At the HSE06 level, the Al_Hf-Y_Hf associate in o-HfO₂ (space group Pca2₁) (remark: the host may rearrange around Al_Hf–Y_Hf(+2)) shows a total spin moment for q = +2 of 2 Bohr magnetons.